DFT results

[DFT (r2SCAN)] polar orthorhombic (Pca21) Hf0.5Zr0.5O2 with Gd on 3.12% of the cation sites, Sc on 3.12% of the cation sites and compensating vacancies on 1.56% of the O sites, stress-free, one quasi-random Hf15Zr15GdScO63 cell, single domain, axis 1 the long one and 3 along the polarization as counted from fluorite (remark: not checked against measurements): stiffness coefficient C11 = 358 GPa, stiffness coefficient C22 = 387 GPa, stiffness coefficient C33 = 387 GPa, stiffness coefficient C23 = 126 GPa, stiffness coefficient C13 = 109 GPa, stiffness coefficient C12 = 140 GPa
[r2SCAN+rVV10] Hf0.5Zr0.5O2 (polar orthorhombic Pca2₁) doped with Cd on 6.25% of the cation sublattice and charge-balanced by vacancies on 3.12% of O sites, fully relaxed (zero stress), one Hf15Zr15Cd2O62 SQS realization, single ferroelectric domain, Voigt axes 1 ∥ long lattice vector and 3 ∥ P counted from fluorite (remark: not checked against measurements): stiffness coefficient C11 = 362 GPa, stiffness coefficient C22 = 365 GPa, stiffness coefficient C33 = 372 GPa, stiffness coefficient C23 = 128 GPa, stiffness coefficient C13 = 120 GPa, stiffness coefficient C12 = 147 GPa
[DFT (LDA)] wurtzite-phase Ga0.75Sc0.25N in which 4.17% vacancies on the cation sublattice are compensated by 4.17% vacancies on the nitrogen sublattice, zero stress, single Ga34Sc12N46 SQS, monodomain state (remark: not checked against measurements): stiffness coefficient C11 = 245 GPa, stiffness coefficient C12 = 106 GPa, stiffness coefficient C13 = 88 GPa, stiffness coefficient C33 = 240 GPa, stiffness coefficient C44 = 59 GPa
[DFT (LDA)] polar orthorhombic (Pca21) Hf0.5Zr0.5O2 with Al on 12.5% of the cation sites and Ta on 12.5% of the cation sites, stress-free, one quasi-random Hf12Zr12Al4Ta4O64 cell, single domain, axis 1 the long one and 3 along the polarization as counted from fluorite (remark: not checked against measurements): stiffness coefficient C11 = 329 GPa, stiffness coefficient C22 = 372 GPa, stiffness coefficient C33 = 373 GPa, stiffness coefficient C23 = 126 GPa, stiffness coefficient C13 = 91 GPa, stiffness coefficient C12 = 124 GPa